Computed values

| crystal | case | method | remark | quadrupole coupling C_Q of ¹⁷O [MHz] |
|---|---|---|---|---|
| underdense amorphous InGaZnO4 of density 5.53 g/cm³ | O atom (bonded to 3 In; 3.61 Å from the defect) at interstitial H (charge -1; as a hydroxyl; nearest metals Ga at 2.4 Å, In at 2.6 Å, In at 2.8 Å, Ga at 2.8 Å and In at 2.8 Å) | HSE06 on r2SCAN geometries | such values missed their lab check; a learned potential made the glass; the structure isn't a minimum in HSE06; metals trap two of the electrons, and in HSE06 such forms are almost never as stable as charge +1; includes a lasting rearrangement of the glass | 3.66 |